When a slab model of the antipolar orthorhombic Pbca Hf0.5Zr0.5O2 (010) surface (free-standing, 6 cation layers) (indexed on a 10.0 × 5.2 × 5.1 Å cell, Hf and Zr in alternate planes, at +1.5% biaxial strain, bare) is calculated with one-shot HSE06 on r2SCAN+rVV10 orbitals and geometries (remark: not checked against measurements), the surface energy γ (mean of both faces, relative to the equally strained crystal) is 1.50 J m⁻², the relative energy (unstrained monoclinic P21/c bulk taken as zero) is 481.7 meV per cation and the relative energy of the identically strained bulk counterpart (unstrained monoclinic P21/c bulk taken as zero) is 73.3 meV per cation.

We ran rev-vdW-DF2 on a Rh2Si(100) slab in Pnma (outer planes as cut: Rh/Rh/Si/Si at depths of 0.0/0.7/1.1/1.4 Å, axes: 5.5 × 3.9 × 7.4 Å) (remark: not checked against measurements) and found that its surface energy γ is 2.47 J m⁻².

We ran PBEsol on r2SCAN+rVV10 geometries on an unsupported (011) nanosheet comprising 8 cationic layers of m-ZrO2 (P21/c) (with 3 HCl taken up on each face per 38 Å² cell) (remark: not checked against measurements) and found that its surface energy γ (mean of both faces, relative to the crystal and free HCl at 0 K) is -0.34 J m⁻², its formation energy relative to monoclinic P21/c bulk and gas-phase HCl at 0 K is -100.8 meV per cation and its ΔE_ads per HCl vs. the bare slab (exothermic if negative) is -1.445 eV.

We ran r2SCAN+rVV10 on a free-standing (100) film of 4 cation layers cut from polar orthorhombic (Pca21) HfO2 (polar axis c, bare) (remark: not checked against measurements) and found that its surface energy γ (mean of both faces) is 1.94 J m⁻², its energy measured from that of the bulk P21/c monoclinic structure is 809.8 meV per cation, its energy of the parent bulk crystal relative to the bulk monoclinic (P21/c) phase is 44.8 meV per cation and its magnitude of the vacuum-level offset between the two faces is 0.00 eV.